Simulation summary

| formula | functional | remark | result |
|---|---|---|---|
| 1T-TaS₂/1L-BiOCl contact | r2SCAN+rVV10 with HSE06 band edges | this method failed a lab check: a barrier's change between two contacts, against spectra | Schottky barrier Φp 2.891 eV |
| ZrO₂–crystalline Ag interface | r2SCAN with HSE06 band edges | a learned potential made the glass; doubtful | Schottky barrier Φp 3.674 eV |
| SiO₂–ReZr interface | r2SCAN with HSE06 band edges | a learned potential made the glass; doubtful | Schottky barrier Φp 5.582 eV |
| Al₂O₃–crystalline Ni₃Al interface | r2SCAN with HSE06 band edges | a learned potential made the glass; doubtful | Schottky barrier Φp 3.729 eV |
| Si₀.₆In₀.₄O₁.₈/4H-SiC gate stack | r2SCAN with hybrid band edges | a learned potential made the glass | valence-band offset (4H-SiC minus Si₀.₆In₀.₄O₁.₈) 3.191 eV |
| largely disordered Ba3W on amorphous HfO2 with 4.5 O/nm² between them | r2SCAN with HSE06 band edges | a learned potential made the glass; doubtful | Schottky barrier Φp 4.718 eV |
| La₀.₅Sc₀.₅O₀.₉₁N₀.₃₉/GaN gate stack | r2SCAN with hybrid band edges | a learned potential made the glass | valence-band offset (GaN minus La₀.₅Sc₀.₅O₀.₉₁N₀.₃₉) -0.551 eV |
| monolayer BiOBr on Mo(110) | r2SCAN+rVV10 with HSE06 band edges | this method failed a lab check: a barrier's change between two contacts, against spectra | Schottky barrier Φp 3.746 eV |
| HfO₂–BiMg interface | r2SCAN with HSE06 band edges | a learned potential made the glass; doubtful | Schottky barrier Φp 4.465 eV |
| crystalline Hf3TaC4 on amorphous ZrO2 | r2SCAN with HSE06 band edges | a learned potential made the glass; doubtful | Schottky barrier Φp 3.793 eV |
| Sn₀.₆Ta₀.₄O₂.₂/4H-SiC gate stack | r2SCAN with hybrid band edges | a learned potential made the glass | valence-band offset (4H-SiC minus Sn₀.₆Ta₀.₄O₂.₂) 2.214 eV |
| GaNbO₄/4H-SiC gate stack | r2SCAN with hybrid band edges | a learned potential made the glass | valence-band offset (4H-SiC minus GaNbO₄) 2.409 eV |
| Ta₀.₆Ga₀.₄O₂.₁/GaN gate stack | r2SCAN with hybrid band edges | a learned potential made the glass | valence-band offset (GaN minus Ta₀.₆Ga₀.₄O₂.₁) 1.552 eV |
| crystalline TiZr on amorphous HfO2 with 2 O/nm² between them | r2SCAN with HSE06 band edges | a learned potential made the glass; doubtful | Schottky barrier Φp 4.463 eV |
| HfSiO₄–largely disordered Zr₃Cr interface, interfacial oxygen 7 nm⁻² | r2SCAN with HSE06 band edges | a learned potential made the glass; doubtful | Schottky barrier Φp 4.893 eV |
| HfO₂–crystalline NbZrN₂ interface | r2SCAN with HSE06 band edges | a learned potential made the glass; doubtful | Schottky barrier Φp 4.46 eV |
| FeMo on amorphous ZrO2 | r2SCAN with HSE06 band edges | a learned potential made the glass; doubtful | Schottky barrier Φp 3.799 eV |
| Ta3Zr on amorphous Al2O3 | r2SCAN with HSE06 band edges | a learned potential made the glass; doubtful | Schottky barrier Φp 4.617 eV |
| AuW on amorphous HfO2 | r2SCAN with HSE06 band edges | a learned potential made the glass; doubtful | Schottky barrier Φp 3.377 eV |
| HfO₂–crystalline Ti₃ZrC₄ interface, interfacial oxygen 7 nm⁻² | r2SCAN with HSE06 band edges | a learned potential made the glass; doubtful | Schottky barrier Φp 4.124 eV |
| ZrO₂–largely disordered NbTl interface, interfacial oxygen 4.5 nm⁻² | r2SCAN with HSE06 band edges | a learned potential made the glass; doubtful | Schottky barrier Φp 3.725 eV |
| amorphous Y0.7B0.3O1.5 on GaN | r2SCAN with hybrid band edges | a learned potential made the glass | valence-band offset (GaN minus Y₀.₇B₀.₃O₁.₅) 1.166 eV |
| HfSiO₄–Mo₃Ta interface | r2SCAN with HSE06 band edges | a learned potential made the glass; doubtful | Schottky barrier Φp 4.562 eV |
| ZrO₂–crystalline Nb₃MoN₄ interface, interfacial oxygen 2 nm⁻² | r2SCAN with HSE06 band edges | a learned potential made the glass; doubtful | Schottky barrier Φp 3.646 eV |